* amorphous Ga-Zn-O with Ga:Zn = 2:1, Ga atom (bonded to 4 O; 3.73 Å from the defect) at an O vacancy holding one H (charge -1; as H on metal; the missing O was bonded to 3 Ga; nearest metals Ga at 1.2 Å, Ga at 1.8 Å, Ga at 2.8 Å, Ga at 2.9 Å and Zn at 3.5 Å): HSE06 on r2SCAN geometries (remark: such values missed their lab check; a learned potential made the glass; metals trap two of the electrons; the sign means little, as η is near 1) ⁷¹Ga quadrupolar coupling constant C_Q 11.8 MHz